Computed values

PBE+D3(BJ) predicts that Li₂Nb₄O₁₁ in No. 12 has a shortest Nb nearest-neighbour distance of 1.739 Å and a d_max from Nb to its first coordination shell of 2.115 Å. GGA-PBE predicts that TaNbO₅ in No. 12 has a shortest Nb nearest-neighbour distance of 1.916 Å and a d_max from Nb to its first coordination shell of 2.237 Å.